crystal	symmetry	method	remark	result
LaCdAg3Si2	Amm2	PBEsol	doubtful: the k-mesh, or the interpolation on it, may be too coarse	density of states within about 0.2 eV of the Fermi level 0.331 states/eV per atom
orthorhombic rubidium lithium zirconium selenide Rb2Li2ZrSe4	C222, no. 21	LDA	doubtful: it includes the strain energy of another functional's geometry	formation energy -1.30 eV per atom